Calculated properties

Q: What does r2SCAN+rVV10 give for wollastonite (CaSiO3) [P-1, #2] (remark: doubtful: it includes the strain energy of another functional's geometry)?
A: The formation energy is -3.35 eV per atom.
Experiment gives it a formation enthalpy of -378.6 kcal/mol (β (wollastonite), 298 K).

Task: estimate the SCAN result for a neutral Ta-on-Li antisite in ferroelectric LiTaO3 [R3c] (40-atom cell, from the pure elements) (remark: doubtful: it includes the strain energy of another functional's geometry).
Answer: E_form 4.47 eV

Task: estimate the DFT (r2SCAN) result for cubic Mg3Sb2 [Pn-3m, #224].
Answer: ρ 3.624 g/cc, ⟨dNN⟩ 2.866 Å, length of lattice vector a 6.619 Å and average distance from Sb to its 6 nearest neighbors 2.866 Å
Experiment gives Mg3Sb2 (P-3m1) a density of 4.088 g/cm³ (298 K).

Q: What does DFT-PBEsol give for cubic LiCa3 [Pm-3m, #221]?
A: The DOS near EF (about ±0.4 eV) is 1.017 states/eV per atom, the ħω_p (directional average) is 3.449 eV, the direction-averaged ρλ is 16.55 10⁻¹⁶ Ω m² and the ΔH_mix from the Fm-3m end members Ca and Li is 56.50 meV/atom.